Simulation summary

PbCdOCl2 (P2_1/c) by HSE06 -> formation energy per atom -1.2 eV atom⁻¹
Zr4AuGa (P4/mcc) by r2SCAN -> formation energy per atom -0.5 eV atom⁻¹
Sb4SiSe8 (F-43m) by PBEsol -> formation energy per atom -0.3 eV atom⁻¹
Fe7Pt6Pd (P4/mmm) by HSE06 (remark: doubtful: the cell isn't fully relaxed) -> formation energy per atom -0.5 eV atom⁻¹
ordered Cd0.25Zn0.75Se0.75Te0.25 (Imm2) by HSE06 -> formation energy per atom -0.8 eV atom⁻¹
Mg7ScRh2Ag6 (I4mm) by r2SCAN+rVV10 -> formation energy per atom -0.3 eV atom⁻¹
In4Sn4BiSb3 (P3m1) by HSE06 (remark: doubtful: it includes the strain energy of another functional's geometry) -> formation energy per atom 0.0 eV atom⁻¹
Na3Cu3P2Se2S6 (P1) by PET-OMat-S+D3(BJ) (machine-learned potential) -> formation energy per atom -0.6 eV atom⁻¹
YZr2Ga (Cmcm) by rMS-RPBEl (remark: doubtful: it includes the strain energy of another functional's geometry) -> formation energy per atom -0.4 eV atom⁻¹
platinum(II) sulfide (P4_2/m) by WC (remark: doubtful: it includes the strain energy of another functional's geometry) -> formation energy per atom -0.4 eV atom⁻¹ [lab value: PtS (cooperite, P42/mmc): formation enthalpy = -81.6 kJ/mol, or -0.423 eV/atom]
ordered ZnGe0.5Si0.5As2 (P1) by r2SCAN -> formation energy per atom -0.2 eV atom⁻¹
Ag3SiTe4 (Pmn2_1) by HSE06 (remark: doubtful: it includes the strain energy of another functional's geometry) -> formation energy per atom -0.1 eV atom⁻¹
HfZrTiNi4As2P2 (Pm) by r2SCAN -> formation energy per atom -0.9 eV atom⁻¹
DyNiIn2 (Cmcm) by PBEsol -> formation energy per atom -0.5 eV atom⁻¹
Nb4CoAs (P4/mcc) by SevenNet-l3i5 (machine-learned potential) -> formation energy per atom -0.3 eV atom⁻¹
In2Al (Fddd) by HSE06 (remark: doubtful: it includes the strain energy of another functional's geometry) -> formation energy per atom 0.1 eV atom⁻¹
Co2AgCu3 (P3m1) by PBEsol -> formation energy per atom 0.1 eV atom⁻¹
PtNb2S4Se2 (C2/m), 2D sheet, 1L by r2SCAN+SOC (remark: doubtful: it includes the strain energy of another functional's geometry) -> formation energy per atom -0.9 eV atom⁻¹
Ti2PtSiGe (Pmc2_1) by rev-vdW-DF2 (remark: doubtful: it includes the strain energy of another functional's geometry) -> formation energy per atom -0.7 eV atom⁻¹
Rb2PdF3Br (Amm2) by SevenNet-0 (machine-learned potential) -> formation energy per atom -1.9 eV atom⁻¹
Ru7Rh5 (P-6m2) by PET-OMat-S (machine-learned potential) -> formation energy per atom 0.0 eV atom⁻¹
TaMoS4 (Pmma) by PET-OMat-S (machine-learned potential) (remark: doubtful: it includes the strain energy of another functional's geometry) -> formation energy per atom -1.0 eV atom⁻¹
CdPbAsSb (I2_12_12_1) by TM (remark: doubtful: it includes the strain energy of another functional's geometry) -> formation energy per atom 0.2 eV atom⁻¹
Au7CdAg2 (C2/m) by r2SCAN -> formation energy per atom -0.1 eV atom⁻¹